{"compound": "zinc-blende InP", "space_group": "F-43m", "system": "Li on In's site, net spin 0 μB at charge 0 and 1 μB at charge -1", "method": "HISS", "remark": "one vibration describes it poorly; such barriers missed their lab check, and real ones can be far lower", "ΔEb for electron capture, q = 0 (classical, from potential energy curves along the configuration coordinate) [eV]": 0.26}
{"compound": "alpha-quartz SiO2", "space_group": "P3221", "system": "interstitial H, net spin 0 μB at charge +1 and 1 μB at charge 0", "method": "DFT (r2SCAN)", "remark": "a lower electronic state was found; one charge is never the lowest (negative U); one vibration describes it poorly; such barriers missed their lab check, and real ones can be far lower", "classical thermal barrier for hole capture from the 1D configuration-coordinate model, starting charge state 0 [eV]": 0.04}
{"compound": "baddeleyite-type HfO₂", "system": "Cu_Hf, net spin 2 μB at charge +1 and 1 μB at charge 0", "method": "hybrid DFT (HSE06)", "remark": "the same atoms are lower as another defect; the spin is unsure; the host also self-traps holes; such barriers missed their lab check, and real ones can be far lower", "classical thermal barrier for hole capture from the 1D configuration-coordinate model, starting charge state 0 [eV]": 0.10}
{"compound": "ordered Hf₀.₅Zr₀.₅O₂", "space_group": "Pc, no. 7", "system": "Co_Hf, net spin 5 μB at charge 0 and 4 μB at charge -1", "method": "HISS", "remark": "the same atoms are lower as another defect; a real capture probably passes through an excited state; the carrier changes its orbital on the way; the host also self-traps holes; from an extrapolated curve; such barriers missed their lab check, and real ones can be far lower", "classical thermal barrier for hole capture from the 1D configuration-coordinate model, starting charge state -1 [eV]": 0.01}
{"compound": "alpha-GaN", "system": "Irᵢ, net spin 0 μB at charge +1 and 1 μB at charge 0", "method": "DD-r²SCAN", "remark": "a lower electronic state was found; from an extrapolated curve; such barriers missed their lab check, and real ones can be far lower", "classical thermal barrier for hole capture from the 1D configuration-coordinate model, starting charge state 0 [eV]": 0.75}
{"compound": "α-Al₂O₃", "system": "Os_Al, net spin 2 μB at charge +1 and 1 μB at charge 0", "method": "HISS", "remark": "from an extrapolated curve; such barriers missed their lab check, and real ones can be far lower", "classical thermal barrier for hole capture from the 1D configuration-coordinate model, starting charge state 0 [eV]": 2.07}
{"compound": "β-Si₃N₄", "space_group": "P6₃/m, no. 176", "system": "Se_N, on the N site with 3 Si neighbours at a mean 1.73 Å, net spin 1 μB at charge 0 and 0 μB at charge -1", "method": "HISS", "remark": "one charge is never the lowest (negative U); such barriers missed their lab check, and real ones can be far lower", "ΔEb for electron capture, q = 0 (classical, from potential energy curves along the configuration coordinate) [eV]": 0.14, "electron capture barrier from Marcus theory (initial charge state 0) [eV]": 0.15, "hole capture barrier from Marcus theory (initial charge state -1) [eV]": 1.45}
{"compound": "monoclinic ZrO₂", "space_group": "P2₁/c, no. 14", "system": "Fᵢ, net spin 2 μB at charge +1 and 1 μB at charge 0, in a metastable form at charge 0", "method": "DD-r²SCAN", "remark": "the same atoms are lower as another defect; the host also self-traps holes; from an extrapolated curve; such barriers missed their lab check, and real ones can be far lower", "classical thermal barrier for hole capture from the 1D configuration-coordinate model, starting charge state 0 [eV]": 0.02, "hole capture barrier from Marcus theory (initial charge state 0) [eV]": 0.03}
{"compound": "InGaZnO₄", "space_group": "P2/m, no. 10", "system": "(Sn_Ga + Hᵢ) complex, with its cations ordered, net spin 1 μB at charge +1 and 0 μB at charge 0, in a metastable form at charge +1", "method": "HISS", "remark": "one charge is never the lowest (negative U); the pair isn't bound at some charges; one vibration describes it poorly; such barriers missed their lab check, and real ones can be far lower", "ΔEb for electron capture, q = +1 (classical, from potential energy curves along the configuration coordinate) [eV]": 0.01, "electron capture barrier from Marcus theory (initial charge state +1) [eV]": 0.05, "classical thermal barrier for hole capture from the 1D configuration-coordinate model, starting charge state 0 [eV]": 0.05, "hole capture barrier from Marcus theory (initial charge state 0) [eV]": 0.00}
{"compound": "4H-SiC", "space_group": "P63mc", "system": "interstitial Mo, net spin 1 μB at charge +1 and 0 μB at charge 0", "method": "DFT (r2SCAN)", "remark": "such barriers missed their lab check, and real ones can be far lower", "ΔEb for electron capture, q = +1 (classical, from potential energy curves along the configuration coordinate) [eV]": 0.57, "electron capture barrier from Marcus theory (initial charge state +1) [eV]": 0.35, "classical thermal barrier for hole capture from the 1D configuration-coordinate model, starting charge state 0 [eV]": 0.85, "hole capture barrier from Marcus theory (initial charge state 0) [eV]": 0.87}
{"compound": "sinoite (Si₂N₂O)", "system": "Hᵢ, net spin 1 μB at charge 0 and 0 μB at charge -1", "method": "DFT (r2SCAN)", "remark": "one charge is never the lowest (negative U); one vibration describes it poorly; such barriers missed their lab check, and real ones can be far lower", "ΔEb for electron capture, q = 0 (classical, from potential energy curves along the configuration coordinate) [eV]": 0.28, "electron capture barrier from Marcus theory (initial charge state 0) [eV]": 0.07, "hole capture barrier from Marcus theory (initial charge state -1) [eV]": 0.02}
{"compound": "β-Ga₂O₃", "space_group": "C2/m, no. 12", "system": "As_O, on the O site with 3 Ga neighbours at a mean 1.91 Å, net spin 1 μB at charge +2 and 0 μB at charge +1, in a metastable form at charge +1", "method": "HISS", "remark": "one charge is never the lowest (negative U); such barriers missed their lab check, and real ones can be far lower", "ΔEb for electron capture, q = +2 (classical, from potential energy curves along the configuration coordinate) [eV]": 0.43, "electron capture barrier from Marcus theory (initial charge state +2) [eV]": 0.40}
{"compound": "diamond cubic Si", "space_group": "Fd-3m", "system": "Sb on Si's site next to a vacancy of Si, net spin 0 μB at charge +1 and 1 μB at charge 0", "method": "hybrid DFT (HSE06)", "remark": "the spin is unsure; such barriers missed their lab check, and real ones can be far lower", "classical thermal barrier for hole capture from the 1D configuration-coordinate model, starting charge state 0 [eV]": 0.03, "hole capture barrier from Marcus theory (initial charge state 0) [eV]": 0.01}
{"compound": "wurtzite AlN", "space_group": "P63mc", "system": "interstitial H, net spin 0 μB at charge +1 and 1 μB at charge 0, in a metastable form at charge +1", "method": "hybrid DFT (HSE06)", "remark": "one charge is never the lowest (negative U); the carrier changes its orbital on the way; one vibration describes it poorly; such barriers missed their lab check, and real ones can be far lower", "classical thermal barrier for hole capture from the 1D configuration-coordinate model, starting charge state 0 [eV]": 0.10}